First-principles data

Au6 In3 Nb2 Ta1 (No. 65) by SOGGA → E$_{form}$ -0.1 eV/atom
Ga2 S1 Te1 (No. 160) by r²SCAN+rVV10 → E$_{form}$ -0.5 eV/atom
B4 Sc1 Ti2 (No. 71) by DFT-HSE06 → E$_{form}$ -0.9 eV/atom
V2Ir3In (P4/mmm) by MACE-MPA-0 (machine-learned potential) → E$_{form}$ -0.4 eV/atom
Ag1 I6 Sr1 (No. 2) by rev-vdW-DF2 (remark: doubtful: it includes the strain energy of another functional's geometry) → E$_{form}$ -1.0 eV/atom
Al7 Au1 Ca2 (No. 99) by DFT-r2SCAN → E$_{form}$ -0.4 eV/atom
Cd1 Hg3 O4 (No. 6) by rVV10 → E$_{form}$ -0.6 eV/atom
Ni3Sb (P63/mmc) by PET-OMat-S (machine-learned potential) → E$_{form}$ -0.1 eV/atom [experiment: Ni3Sb (δ, Pmmn): formation enthalpy = -75.3 kJ/mol]
O3 Pt1 Sr1 (No. 63) by DFT-r2SCAN → E$_{form}$ -1.7 eV/atom
C6 Pb1 Si5 (No. 115) by r²SCAN+D3(BJ) → E$_{form}$ 0.0 eV/atom
Al1 As2 In2 P1 (No. 156) by mBEEF (remark: doubtful: it includes the strain energy of another functional's geometry) → E$_{form}$ -0.4 eV/atom
HfWO4 (Cmmm) by DFT-PBEsol → E$_{form}$ -2.5 eV/atom
Br5 P1 Rb2 (No. 107) by PET-OMat-S (machine-learned potential) → E$_{form}$ -1.2 eV/atom
Ba1 Cu1 Zn1 (No. 187) by r²SCAN+D3(BJ)-ATM → E$_{form}$ -0.1 eV/atom
Cd4 Po2 S1 Se1 (No. 82) by DFT-PBEsol → E$_{form}$ -0.4 eV/atom
Bi2 S1 Sn2 Te4 (No. 164) by DFT-HSE06 (remark: doubtful: it includes the strain energy of another functional's geometry) → E$_{form}$ -0.3 eV/atom
GaAl7As8 (P3m1) by DFT-PBEsol → E$_{form}$ -0.4 eV/atom
B2 La1 N2 Sb2 Y1 (No. 99) by DFT (LDA) → E$_{form}$ -0.5 eV/atom
Al3 Rh4 Ti1 (No. 139) by rVV10 → E$_{form}$ -1.0 eV/atom
Co1 Cr1 Si1 Ti1 (No. 216) by RPA@PBEsol (remark: doubtful: it includes the strain energy of another functional's geometry) → E$_{form}$ -0.3 eV/atom
Mo1 Ni5 (No. 65) by optB86b-vdW (remark: doubtful: it includes the strain energy of another functional's geometry) → E$_{form}$ -0.1 eV/atom
CaAuSi (P4/nmm) by DFT-PBEsol → E$_{form}$ -0.5 eV/atom
Bi1 In1 O4 (No. 65) by DFT-r2SCAN → E$_{form}$ -1.3 eV/atom
Bi2 In1 O4 Sc3 (No. 38) by DFT-PBEsol → E$_{form}$ -2.2 eV/atom
Pb2 S3 Se2 Zn3 (No. 160) by DFT-HSE06 (remark: doubtful: it includes the strain energy of another functional's geometry) → E$_{form}$ -0.6 eV/atom
W4Ag (I4/mmm) by BEEF-vdW → E$_{form}$ 0.5 eV/atom
Al1 B1 In1 P3 (No. 8) by DFT-PBEsol → E$_{form}$ -0.2 eV/atom
Cd2 Nb1 O6 Y1 (No. 146) by GAM (remark: doubtful: it includes the strain energy of another functional's geometry) → E$_{form}$ -2.0 eV/atom
Au3BiS4 (I-42m) by rev-vdW-DF2 → E$_{form}$ 0.0 eV/atom
Ge1 P8 Si5 (No. 166) by DFT-PBEsol → E$_{form}$ 0.0 eV/atom
V4ZnAlN2 (P-6m2) by PET-OMat-S (machine-learned potential) → E$_{form}$ -0.7 eV/atom
Na6 O1 Te2 (No. 164) by DFT-PBEsol → E$_{form}$ -1.0 eV/atom